DFT results

r2SCAN on HSE06 geometries predicts that Fe on Si's site in 3C-SiC (space group F-43m) (3C polytype, charge +1, spin 1/2, about D2d symmetry, nucleus: Si with 4 C at 1.88 to 1.92 Å, 3.09 Å from the atom with the most spin, mean of 4 alike) (remark: the ground state is unsure; may be spin-contaminated; the isotropic part lacks core polarization) has an isotropic ²⁹Si hyperfine coupling a of -26.4 MHz and an axial ²⁹Si hyperfine coupling b (A∥ = a + 2b) of -2.85 MHz.
r2SCAN + T-matrix and Boltzmann transport gives Ag on Zn's site in ZnInGaO4 (space group R3m) (ordered model, charge +1, no free-carrier scattering, 1e20 defects/cm³, averaged over directions) (remark: this method missed its lab check on dopants that give free carriers; the real, disordered material conducts heat much less well) a lattice thermal conductivity at 300 K (with only the defect's mass change) of 22.2 W/(m K).
DFT-r2SCAN gives interstitial O near the interface of HfO2/SiO2 on Si(001) (model 2) (3.2 Å into the amorphous HfO2 from interface 3, the second interface of SiO2 with HfO2, bonded to 1 Hf + 1 Si at charge -2) (remark: one site in one model; shallow levels aren't counted; includes a wider rearrangement of the stack; the defect moves or rebonds away from this site) a stable charge across the gap of Si of -2 e.
HSE06 ΔSCF on r2SCAN+rVV10 geometries gives a C atom (bonded to H, O and 2 C) of intact adsorbed iPrOH on aminated m-HfO₂(001) (3.8 μ-NH₂ nm⁻², 3.8 μ-OH nm⁻²) (coverage 0.95 per nm²) (remark: its lab check passed, but had no case like this; the surface is metastable, as it has a lower form) a core-level C 1s binding energy (from the vacuum level of the adsorbate-free surface, calibrated to one measured line) of 291.84 eV.
harmonic transition-state theory on optB88-vdW//rev-vdW-DF2 predicts that the reaction Al(C₂H₅)₃* → Al(C₂H₅)₂* + C₂H₅* on the Al/Co termination of CoAl(110) precovered by Cl at 4.4 per nm² (0.91 nm² cell) (remark: the same calculation in rev-vdW-DF2 missed its lab check on clean surfaces' barriers; the layer rearranges into a higher form than its reference, and a lower one may exist; an adsorbed state may be short-lived; it may split as it lands; the saddle has no imaginary mode on a rigid slab; may be too fast, as any rise to the separated fragments isn't counted) has a log10 of the forward rate constant in s⁻¹ (200 °C) of 10.0, a log10 of the forward rate constant in s⁻¹ (300 °C) of 10.3 and a log10 of the forward rate constant in s⁻¹ (400 °C) of 10.6.
DFT-HSE06 predicts that an added Al atom (bonded to 5 O at 1.81 to 2.06 Å; 1.3 Å into the monoclinic HfO2 from the interface) at an O vacancy with 2 Al in place of 2 Hf beside it (charge 0; 1.3 Å into the monoclinic HfO2 from the interface) in a stack of monoclinic HfO2(001) on amorphous SiO2 (remark: one small model of the interface) has an intrinsic-atomic-orbital (IAO) charge of Al (ground state) of 1.26 e.
DFT-r2SCAN predicts that an In atom (with a share of the trapped electrons; neighbours O at 2.15, 2.16, 2.19 and 2.27 Å; nearest metal Ga at 2.65 Å; 1.77 Å from the defect) at an O vacancy holding one H (charge -1; as H on metal; the missing O was bonded to 1 In and 2 Ga; nearest metals Ga at 1.7 Å, In at 1.8 Å, Ga at 2.2 Å, Ga at 3.2 Å and Ga at 3.3 Å) in non-crystalline In-Ga oxide of metal composition In:Ga = 1:5 (remark: not checked against measurements; a learned potential made the glass; metals trap two of the electrons, and in HSE06 such forms are almost never as stable as charge +1; without the cell's charged background, about 0.2 eV higher per unit of positive charge; with the core hole its sign may differ) has an initial-state In 1s binding-energy shift (relative to its element's mean in the defect-free film) of 0.12 eV and an initial-state In 1s binding-energy shift (relative to the same atom without the defect) of 0.06 eV.
r2SCAN+rVV10 predicts that the band of the bend of NH bonded to two Si (the higher in wavenumber of 2 such; 2 modes per cell) at the reacting site before the step N-H* + MoF6 → N-MoF5* + HF on (0001) face of beta-Si₃N₄ carrying 6.0 NH₂ sites and 6.0 NH sites per nm² (1.5 nm² cell) (remark: not checked against measurements; other bonds also changed, which the equation doesn't show) has an infrared intensity (per cell, field normal to the surface) of 30 km/mol.